Simulation summary

## Mn2Ir2Ni5 in C2/m
r²SCAN results
mean distance from Ir to its 12 nearest neighbours: 2.599 Å

## Mo2Ir3Pt3 in Pm
r²SCAN results
mean distance from Ir to its 12 nearest neighbours: 2.760 Å
mean distance from Pt to its 12 nearest neighbours: 2.764 Å

## Fe2Ir4Pt3 in C2/m
GGA-PBEsol results
remark: not the ground state
mean distance from Ir to its 12 nearest neighbours: 2.693 Å

## MoIr5RhGa in Pmmm
r²SCAN results
mean distance from Ir to its 12 nearest neighbours: 2.720 Å

## Fe5Ir6Ga in C2/m
GGA-PBEsol results
remark: not the ground state
mean distance from Ir to its 12 nearest neighbours: 2.624 Å

## Ti2Co3IrPt2 in C2/m
r²SCAN results
remark: doubtful
mean distance from Ir to its 12 nearest neighbours: 2.672 Å
mean distance from Pt to its 12 nearest neighbours: 2.672 Å